Computed values

A substitutional sulfur impurity at the oxygen site (S_{O}) in monoclinic zirconia (charge -1, spin 1/2, on the O site with 3 Zr at a mean 2.09 Å, about C1 symmetry, nucleus: S with 4 Zr at 2.39 to 3.07 Å and 2 O at 2.69 to 2.72 Å, part of the defect, 2.42 Å from the atom with the most spin) was studied in HSE06 hybrid DFT (remark: the isotropic part lacks core polarization), where its ³³S A-tensor eigenvalue with the smallest absolute value equals -3.64 MHz, its intermediate-magnitude principal value of the ³³S hyperfine tensor equals -3.92 MHz and its largest-magnitude principal component of A(³³S) equals -4.34 MHz.

S on Si's site next to Se on Si's site in diamond cubic Si (Fd-3m) (charge +1, spin 1/2, about C3v symmetry, nucleus: S with 3 Si at 2.29 Å, part of the defect, 2.29 Å from the atom with the most spin) was studied in HSE06 hybrid DFT (remark: probably depends on the cell's size; sensitive to the k-mesh; the isotropic part lacks core polarization), where its ³³S A-tensor eigenvalue with the smallest absolute value equals 116 MHz, its intermediate-magnitude principal value of the ³³S hyperfine tensor equals 116 MHz and its largest-magnitude principal component of A(³³S) equals 119 MHz.

Within HSE06 hybrid DFT, a substitutional sulfur impurity at the oxygen site (S_{O}) in wurtzite zinc oxide (charge +1, spin 1/2, about C1 symmetry, nucleus: S with 4 Zn at 2.26 to 2.28 Å, part of the defect and with the most spin) (remark: this charge is never the stable one; not fully relaxed; probably depends on the cell's size; sensitive to the k-mesh; the isotropic part lacks core polarization) is found to have a ³³S A-tensor eigenvalue with the smallest absolute value of -26.8 MHz, an intermediate-magnitude principal value of the ³³S hyperfine tensor of -27.0 MHz and a largest-magnitude principal component of A(³³S) of 68.2 MHz.

The sulfur–carbon complex (S_{O}–C_{O}) in β-gallium oxide (charge +1, spin 1/2, on the O site with 3 Ga at a mean 1.91 Å and the O site with 3 Ga at a mean 1.91 Å, about C1 symmetry, nucleus: S with 1 C at 1.75 Å and 2 Ga at 2.23 to 2.35 Å, part of the defect, 1.75 Å from the atom with the most spin) was studied in HSE06 hybrid DFT (remark: this charge is never the stable one; the isotropic part lacks core polarization), where its ³³S A-tensor eigenvalue with the smallest absolute value equals -11.3 MHz, its intermediate-magnitude principal value of the ³³S hyperfine tensor equals -13.9 MHz and its largest-magnitude principal component of A(³³S) equals 21.0 MHz.